The (110) surface of Zr3Fe2Cu in P4/mmm (8.8 Å film) was studied in r²SCAN, where its surface energy σ equals 1.87 J/m^2. The (100) face of In3GaP4 in I-42m (8.7 Å thick) was studied in PBEsol, where its surface energy σ equals 1.00 J/m^2. Within vdW-DF-C09, the (110) face of RuCuAl2 in Fm-3m (6.3 Å thick) (remark: doubtful: it includes the strain energy of another functional's geometry) is found to have a surface energy σ of 1.93 J/m^2. Within MACE-MPA-0 (machine-learned potential), the (10-10) face of delafossite AgInO2 in R-3m (3.8 Å thick) is found to have a surface energy σ of 1.10 J/m^2. Within r²SCAN, the (11-20) surface of YScPd2Ga2 in P-3m1 (8.8 Å film) is found to have a surface energy σ of 1.61 J/m^2. The (11-20) surface of NiAs-type AlP in P63/mmc (7.2 Å film) was studied in WC (remark: doubtful: it includes the strain energy of another functional's geometry), where its surface energy σ equals 0.89 J/m^2. The (100) face of Np2Pd2In in P4/mbm (3.8 Å thick) was studied in PET-OMat-S (machine-learned potential) (remark: not the ground state), where its surface energy σ equals 1.16 J/m^2. The (100) surface of TiPtSi2 in Pmn21 (10.0 Å film) was studied in r2SCAN+SOC (remark: doubtful: it includes the strain energy of another functional's geometry), where its surface energy σ equals 1.11 J/m^2.